First-principles data

Formula & System & Theory & Remark & Atoms-in-molecules (AIM) charge on O in the ground state [e] & net Bader charge of the core-ionized oxygen atom, core-hole charge included [e] \\
\hline
hydroxylated (-111) surface of monoclinic HfO2 with 2.3 terminal and 2.3 bridging OH groups per nm² & surface O atom (bonded to 3 Hf, and to Ti of the adsorbate; 1.1 Å below the adsorbate-free surface's top heavy atom) beside the adsorbed product of the step O-H* + O-Ti(OiPr)3* → (O)2Ti(OiPr)2* + iPrOH (earlier: Ti(OiPr)4 binds at O-H and loses OiPr as iPrOH), coverage 0.76 per nm² & r2SCAN on r2SCAN+rVV10 geometries & the product may have lower forms & -1.34 & -0.82 \\